{"formula": "La- and Nb-codoped o-ZrO₂ (Pca2₁), La at 6.25% and Nb at 6.25% of the cation sublattice", "case": "(001) layer under equibiaxial strain of 0%, one Zr₂₈La₂Nb₂O₆₄ special quasi-random cell, domain-wall-free polarization reversal through the tetragonal phase", "xc": "r²SCAN+rVV10", "remark": "this method missed its lab check; real films switch at far lower fields", "intrinsic coercive field from max. dE/dP along the path, forward switching [MV/cm]": 7.0, "Ec,int from the path's maximum slope, backward direction [MV/cm]": 6.9}